First-principles data

We ran r2SCAN+U on TiMnSr₂O₆ (No. 123) and found that its hole eff. mass (ab plane) is 1.9 m_e and its effective mass of holes in the c direction is 1.8 m_e. When Ni₅Na₃O₁₀ (No. 2) is calculated with r2SCAN+U, the cell volume per atom is 10.6 A^3/atom.